HSE06 run on SrLa2Mn2O7 (I4mm) finished: maximum absolute site-projected moment within Mn spheres = 3.52 μB
r²SCAN+U run on Ce2SiO4Te (Pbcm) finished: electron density-of-states effective mass = 25 m₀, CB effective density of states at 300 K = 3.1e+21 per cm³, ΔE to next CB (same spin) = 0.00 eV, energy separation to the opposite-spin conduction band minimum = 0.76 eV, hole effective mass mh* = 2.6 m₀, hole DOS effective mass = 3.7 m₀
r2SCAN run on Mg3Ir3Ga2B (P-62m) finished: reflectance trough wavelength = 650 nm, reflectance at the dip minimum = 43 %
r2SCAN run on Ti2Co3Pt3 (Pmmm) finished: Js = 0.29 T, spin polarisation P(EF) = -81 %
r2SCAN run on Nb4SiBi2 (I4/mcm) finished: density of states at the Fermi level = 0.60 per eV per atom
r2SCAN run on Pr2SiO4(CN2) (P-1) finished: bulk modulus (K) = 87.5 GPa
r2SCAN run on Sr4Pd3Au (Pmm2) finished: maximum ρλ over the transport axes = 31.9 ×10⁻¹⁶ Ω m²
r²SCAN+U run on BaCu3Ti4O12 (Im-3) finished: Cu–O nearest-neighbor distance = 1.99 Å, Ti–O nearest-neighbor distance = 1.99 Å, Ba–O nearest-neighbor distance = 2.69 Å